Simulation summary

DFT-r2SCAN run on Ag2 Ca5 Ga1 (space group I4/mcm, no. 140), (101) surface, Ca termination above Ca and Ag and, on the other side, Ca termination above Ag finished: average surface energy of the two slab faces = 0.69 J/m^2, mean surface stress (fxx + fyy)/2 (tension positive) = 0.6 N/m
DFT-r2SCAN run on Pt4Si (space group P4/nmm), (001) surface, ending in half a plane of Si over 2 Pt finished: average surface energy of the two slab faces = 1.84 J/m^2, mean surface stress (fxx + fyy)/2 (tension positive) = 2.7 N/m
DFT-r2SCAN run on Cu2 Ge1 Hg1 S2 Se2 (space group C2, no. 5), (001) surface, Hg termination above Se and, on the other side, Se termination above Cu finished: average surface energy of the two slab faces = 0.51 J/m^2, mean surface stress (fxx + fyy)/2 (tension positive) = 1.0 N/m
DFT-r2SCAN run on Gd1 La7 O12 (space group I2_12_12_1, no. 24), (101) surface, La3GdO6 termination above O and, on the other side, O termination above La3O3 finished: average surface energy of the two slab faces = 0.94 J/m^2, position of filled surface states above the valence band edge = 0.27 eV, depth of empty surface states below the conduction band minimum = 0.43 eV, mean surface stress (fxx + fyy)/2 (tension positive) = 0.2 N/m
DFT-r2SCAN run on As1 Co1 S1 (space group Pca2_1, no. 29), (001) surface, S termination above Co and, on the other side, As termination above Co finished: average surface energy of the two slab faces = 1.22 J/m^2, mean surface stress (fxx + fyy)/2 (tension positive) = 0.0 N/m
DFT-r2SCAN run on Rb3MnH5 (space group I4/mcm), (110) surface, ending in Rb2H2 over Rb and, on the other side, ending in Rb over 2 H finished: average surface energy of the two slab faces = 0.28 J/m^2, position of filled surface states above the valence band edge = 0.24 eV, mean surface stress (fxx + fyy)/2 (tension positive) = 0.1 N/m
r2SCAN+rVV10 run on defect chalcopyrite ZnIn2Te4, (001) surface, half a layer of In termination above 2 Te finished: average surface energy of the two slab faces = 0.59 J/m^2, position of filled surface states above the valence band edge = 0.10 eV, depth of empty surface states below the conduction band minimum = 0.34 eV, mean surface stress (fxx + fyy)/2 (tension positive) = 0.6 N/m
DFT-r2SCAN run on Ge3 Pd1 Sr1 (space group I4mm, no. 107), (101) surface, Ge termination above Pd and, on the other side, Sr termination above Ge finished: average surface energy of the two slab faces = 0.94 J/m^2, mean surface stress (fxx + fyy)/2 (tension positive) = 1.2 N/m
DFT-r2SCAN run on CuAl2-type Ta2Ni (space group I4/mcm, no. 140), (110) surface, Ta termination above 2 Ni and, on the other side, 2 Ta termination above Ta finished: average surface energy of the two slab faces = 2.96 J/m^2, mean surface stress (fxx + fyy)/2 (tension positive) = 2.8 N/m
DFT-r2SCAN run on B6 Co20 V3 (space group Fm-3m, no. 225), (100) surface, B termination above 4 Co and, on the other side, B termination above 2 V and 4 Co finished: average surface energy of the two slab faces = 2.91 J/m^2, mean surface stress (fxx + fyy)/2 (tension positive) = 1.6 N/m
DFT-r2SCAN run on CaCu5-type SrCu5 (space group P6/mmm), (10-10) surface, ending in Cu over 2 Cu and, on the other side, ending in SrCu over Cu finished: average surface energy of the two slab faces = 1.08 J/m^2, mean surface stress (fxx + fyy)/2 (tension positive) = 1.2 N/m
DFT-r2SCAN run on Eu1 Mo6 S8 (space group P-1, no. 2), (010) surface, Eu termination above S and, on the other side, S termination above MoS finished: average surface energy of the two slab faces = 0.67 J/m^2, mean surface stress (fxx + fyy)/2 (tension positive) = -0.6 N/m
DFT-r2SCAN run on ScHf2NiIr2Al3 (space group Amm2), (102) surface, ending in NiAl over Sc and, on the other side, ending in 2 Ir over 2 Hf finished: average surface energy of the two slab faces = 1.82 J/m^2, mean surface stress (fxx + fyy)/2 (tension positive) = 1.5 N/m
r2SCAN+U run on O6 V1 Y3 (space group R-3, no. 148), (11-20) surface, O termination above 2 Y and, on the other side, O termination above Y and O finished: average surface energy of the two slab faces = 1.44 J/m^2, position of filled surface states above the valence band edge = 0.97 eV, mean surface stress (fxx + fyy)/2 (tension positive) = 1.0 N/m
DFT-r2SCAN run on B1 Cu2 Ga1 S4 (space group I-4, no. 82), (110) surface, S termination above CuGa and, on the other side, CuBS2 termination above S finished: average surface energy of the two slab faces = 0.48 J/m^2, depth of empty surface states below the conduction band minimum = 0.81 eV, mean surface stress (fxx + fyy)/2 (tension positive) = 0.7 N/m
DFT-r2SCAN run on La6 S14 Ti3 (space group P3, no. 143), (10-10) surface, S termination above S, La, TiS and LaS and, on the other side, S termination above S, La, TiS and S finished: average surface energy of the two slab faces = 0.60 J/m^2, mean surface stress (fxx + fyy)/2 (tension positive) = 0.9 N/m
DFT-r2SCAN run on Ag8 Ca19 N7 (space group Fm-3m, no. 225), (311) surface, 2 Ca (out of Ca7Ag) termination above Ag, N, Ca5Ag (out of Ca7Ag) and 2 N and, on the other side, 2 Ca (out of Ca7Ag) termination above Ag, N, N, Ca5Ag (out of Ca7Ag) and 2 N finished: average surface energy of the two slab faces = 0.80 J/m^2, mean surface stress (fxx + fyy)/2 (tension positive) = -0.1 N/m
DFT-r2SCAN run on Mn1 N4 Sr3 (space group P1, no. 1), (001) surface, half a layer of Sr termination above Sr and Sr and, on the other side, half a layer of Sr termination above SrN finished: average surface energy of the two slab faces = 0.87 J/m^2, mean surface stress (fxx + fyy)/2 (tension positive) = 0.6 N/m
DFT-r2SCAN run on RhZn13 (space group C2/m), (001) surface, ending in Zn over Zn and 2 Zn and, on the other side, ending in Zn over 2 Zn finished: average surface energy of the two slab faces = 0.98 J/m^2, mean surface stress (fxx + fyy)/2 (tension positive) = 1.1 N/m
DFT-r2SCAN run on In6 Mg5 Sn1 (space group Immm, no. 71), (011) surface, Sn termination above In and, on the other side, In termination above Mg and In finished: average surface energy of the two slab faces = 0.58 J/m^2, mean surface stress (fxx + fyy)/2 (tension positive) = 1.2 N/m
DFT-r2SCAN run on Be5 Zr1 (space group P6/mmm, no. 191), (10-11) surface, Be termination above Be and Be and, on the other side, ZrBe2 termination above Be finished: average surface energy of the two slab faces = 2.75 J/m^2, mean surface stress (fxx + fyy)/2 (tension positive) = 1.8 N/m
r2SCAN+rVV10 run on Ag2MgSnTe4 (space group I-4), (110) surface, ending in AgSnTe2 over AgMgTe2 and, on the other side, ending in AgMgTe2 over AgSnTe2 finished: average surface energy of the two slab faces = 0.47 J/m^2, mean surface stress (fxx + fyy)/2 (tension positive) = 0.5 N/m
r2SCAN+U run on Co1 O6 Sr4 (space group R-3c, no. 167), (01-12) surface, half a layer of Sr termination above O finished: average surface energy of the two slab faces = 1.18 J/m^2, depth of empty surface states below the conduction band minimum = 0.60 eV, mean surface stress (fxx + fyy)/2 (tension positive) = 1.5 N/m
DFT-r2SCAN run on Au1 Ca5 Pt4 (space group P4/mmm, no. 123), (100) surface, 5 Ca termination above Pt4Au and, on the other side, Pt4Au termination above 5 Ca finished: average surface energy of the two slab faces = 1.55 J/m^2, mean surface stress (fxx + fyy)/2 (tension positive) = -0.4 N/m